First-principles data

Formula, Symmetry, Case, Functional, Result
orthorhombic Pb3O4, #55, -0.75% biaxial strain in the (100) plane, LDA, "energy relative to the unstrained cell 1.076 meV/atom; mean in-plane stress, positive in tension -1.328 GPa"
Mg3HgTe4, P-43m, "+3% uniaxial strain along [001], other dimensions held", PBEsol, "energy relative to the unstrained cell 4.363 meV/atom; uniaxial stress, positive in tension 1.373 GPa"